Calculated properties

| Formula | Symmetry | Theory | Result |
|---|---|---|---|
| Pd6Au5Sb | #71 | r²SCAN | mean Bader charge (Pd) -0.02 e; mean Bader charge (Au) -0.14 e; mean Bader charge (Sb) 0.79 e |
| MgPd6Te | #123 | r²SCAN | mean Bader charge (Mg) 1.61 e; mean Bader charge (Pd) -0.34 e; mean Bader charge (Te) 0.43 e |